Task: estimate the r2SCAN meta-GGA result for hydrogen interstitial in low-density a-InGaZnO4 with a density of 5.53 g cm⁻³ (O–(2 In, 1 Zn) sites, mean value) (remark: a learned potential made the glass; not checked against measurements).
Answer: E − ⟨E⟩ over O sites at q = +1 -0.26 eV